At the r2SCAN+rVV10//rev-vdW-DF2 level, the reaction CH2CHCH2* → CH2CHCH* + H* on Ni/Si-terminated NiSi(111) (remark: not checked against measurements) shows an energy of reaction with all species adsorbed separately of 0.28 eV. According to rev-vdW-DF2, the reaction Ir(EtCp)* → Ir(cyclo[C(CHCH3)CHCHCHCH])* + H* on Ir(211) (remark: this method puts whole depositions too far uphill) has an energy of reaction with all species adsorbed separately of -0.89 eV. At the optB88-vdW//rev-vdW-DF2 level, the reaction Mo((CH3)3CN)2(N(CH3)2)2* → Mo((CH3)3CN)2(CH3NCH2)(N(CH3)2)* + H* on Mo/N-terminated β-Mo2N(001) (remark: this method puts whole depositions too far uphill; the program warned about an electronic state) shows an energy of reaction with all species adsorbed separately of -0.02 eV. According to r2SCAN+rVV10, the reaction Si-O + H2O → Si-OH + H-O of one molecule with one Si-O bond in methylated silica glass (SiCOH) with equal numbers of methyl groups and Si atoms (simulation cell Si22C22O33H66) (mean over 3 typical bonds) (remark: this method missed its lab check on reaction energies; the glass is a bond-switching model) has a reaction energy ΔE referenced to the isolated molecule and the bare glass, negative if favorable of -0.05 eV. According to RPBE//r2SCAN+rVV10, the reaction AlEt3 → AlEt2* + Et* (AlEt3 = triethylaluminium) on clean Cu(111) (0.88 nm² cell) (remark: not checked against measurements) has a ΔE_rxn (separated reactants → adsorbed products) of 0.66 eV. At the RPBE//r2SCAN+rVV10 level, the etch step *ReCl4 + *Cl → ReCl5(g) (the Re is an adatom, and takes Cl from the terrace) on Re(0001) with 1.0 Cl per nm² on its terrace (1.05 nm² cell) (remark: not checked against measurements; the open-shell product is less sure) shows a ΔE_rxn (to separated products) of 3.54 eV. According to r2SCAN+rVV10//rev-vdW-DF2, the reaction H2* + I* → HI* + H* on Al-terminated Al3Ta(110) (remark: not checked against measurements) has an energy of reaction with all species adsorbed separately of 1.61 eV. At the HSE06-D3(BJ)//r2SCAN+rVV10 level, the reaction OH* + AcOH → OAc* + H2O (AcOH = acetic acid) on a-SiO2 with an OH site density of 4.1 sites/nm² (1.45 nm² cell) (remark: not checked against measurements; one patch of a glass that a learned potential made; the slab has a lower form) shows a ΔE_rxn (separated reactants → adsorbed products) of -0.51 eV, a reaction energy from the separated reactants to the separated products of 0.03 eV, a ΔE, separated reactants → separated products, annealed surface of -0.17 eV and a reaction energy for desorption of the gaseous product of 0.54 eV. At the optB88-vdW//r2SCAN+rVV10 level, the reaction [C4H9N]H* + Hf(NMe2)4 → [C4H9N]Hf(NMe2)3* + HNMe2 (Hf(NMe2)4 = tetrakis(dimethylamido)hafnium) at a full inhibitor layer of butylamine (bound by BuNH2 → C4H10N* + ½ H2; 2.5 per nm²) on clean Ru(0001) (1.57 nm² cell) (remark: not checked against measurements) shows a ΔE_rxn (separated reactants → adsorbed products) of -0.42 eV. At the r2SCAN+rVV10 level, the reaction O-H* + HfCp2Cl2 → O-Hf(C5H5)Cl2* + CpH (HfCp2Cl2 = dichlorobis(cyclopentadienyl)hafnium) on Cu2O(100) with a bridging OH density of 5.6 nm⁻², as a model of the native oxide on Cu (1.43 nm² cell) (remark: not checked against measurements) shows a ΔE_rxn (separated reactants → adsorbed products) of -0.69 eV, a reaction energy from the separated reactants to the separated products of -0.72 eV and a ΔE, separated reactants → separated products, annealed surface of -0.94 eV. According to r2SCAN+rVV10//rev-vdW-DF2, CH3NCH* → CH3N* + CH* on Al/Sc-terminated Al3Sc(111) (remark: not checked against measurements) has an energy of reaction with all species adsorbed separately of -0.79 eV. According to RPBE//rev-vdW-DF2, CH2CHO* → CH2CO* + H* on Mo(110) (remark: not checked against measurements) has an energy of reaction with all species adsorbed separately of -0.28 eV. At the rev-vdW-DF2 level, the reaction CNH* → CN* + H* on Al-terminated RuAl(100) (remark: not checked against measurements) shows an energy of reaction with all species adsorbed separately of -0.17 eV. At the rev-vdW-DF2//r2SCAN+rVV10 level, the reaction C2H5* + H* → C2H6(g) (recombinative desorption) at an adatom and the nearest rest atom (N-C2H5 and Ga-H) on (0001)-oriented GaN with a surface that is 2×2 reconstructed with N adatoms and otherwise covered by adsorbed hydrogen (1.05 nm² cell) (remark: not checked against measurements; the reference surface relaxed to a lower form) shows a ΔE_rxn (separated products) of 2.07 eV, a reaction energy ΔE before by-product desorption, products adsorbed of 1.72 eV and an energy cost of desorbing the gaseous product from the surface of 0.35 eV. At the RPBE//rev-vdW-DF2 level, the reaction SiCH3* → CH3* + Si* on Si-terminated IrSi(011) (axes b < a < c) (remark: not checked against measurements) shows an energy of reaction with all species adsorbed separately of -0.01 eV. According to rev-vdW-DF2//r2SCAN+rVV10, the reaction C (second layer) + Si (top layer) → C (top layer) + Si (second layer) (direct exchange between the top two layers; the two bonded atoms swap places directly, with no adatom or vacancy to help) on clean Si(001)-(2×1) under +1.5% biaxial strain (2.44 nm² cell) (remark: not checked against measurements) has a reaction energy (ΔE_rxn) of -0.63 eV. At the HSE06-D3(BJ)//r2SCAN+rVV10 level, the reaction PH2* → PH* + H* (decomposition of an adsorbed fragment; the group's H moves to a surface Ge atom that is bonded to its site, and its P atom bonds to a surface Ge atom that is bonded to its site) at neighbouring atoms of two dimers in one row (Ge-PH2 and Ge-H) on clean Ge(001)-(2×1) apart from the reaction site (2.56 nm² cell) (remark: not checked against measurements) shows a reaction energy (ΔE_rxn) of -0.04 eV. At the optB88-vdW//r2SCAN+rVV10 level, the reaction acetone → C3H5O* + H* (by C-H scission, on the surface's metal atoms) on clean TiN(100) surface (1.16 nm² cell) (remark: not checked against measurements) shows a ΔE_rxn (separated reactants → adsorbed products) of -1.05 eV. At the optB88-vdW//r2SCAN+rVV10 level, the reaction [C6H6N]* + MoCl5 → Cl* + [C6H6N]MoCl4 at a full inhibitor layer of aniline (bound by aniline + OH* → C6H6N* + H2O; 4.2 per nm²) on amorphous HfO2 with 6.7 OH per nm² (1.19 nm² cell) (remark: not checked against measurements; one patch of a glass that a learned potential made) shows a ΔE_rxn (separated reactants → adsorbed products) of -1.88 eV. According to r2SCAN+rVV10//rev-vdW-DF2, H–N bond cleavage in adsorbed NH on Rh(111), leaving H* and N* (remark: not checked against measurements; the slab's lower magnetic state isn't used) has an energy of reaction with all species adsorbed separately of -0.01 eV. According to optB88-vdW//rev-vdW-DF2, the reaction SiH4* → SiH3* + H* on Si-terminated hexagonal MoSi2(10-11) (remark: not checked against measurements) has an energy of reaction with all species adsorbed separately of -0.86 eV. At the rev-vdW-DF2 level, cleavage of chlorine from surface-bound SiBrCl3, with SiBrCl2 and Cl both staying adsorbed, on Mo5Si3(110) terminated by silicon (remark: not checked against measurements) shows an energy of reaction with all species adsorbed separately of -1.65 eV. According to RPBE//rev-vdW-DF2, the reaction SiH* → H* + Si* on Si/Ti-terminated C54-TiSi2(131) (axes a < b < c) (remark: not checked against measurements) has an energy of reaction with all species adsorbed separately of -0.04 eV. According to rev-vdW-DF2//r2SCAN+rVV10, the reaction triazole* → triazole at a full inhibitor layer of 1,2,4-triazole (bound by triazole + OH* → C2H2N3* + H2O; 2.7 per nm²) on a-Al2O3 with an OH site density of 7.2 sites/nm² (1.11 nm² cell) (remark: r2SCAN+rVV10 missed its lab check on layers' densities and losses; one patch of a glass that a learned potential made; the slab has a lower form) has a ΔE_r (products adsorbed on the surface) of 0.66 eV, a reaction energy with products at infinite separation of 1.79 eV and a reaction energy for desorption of the gaseous product of 1.14 eV.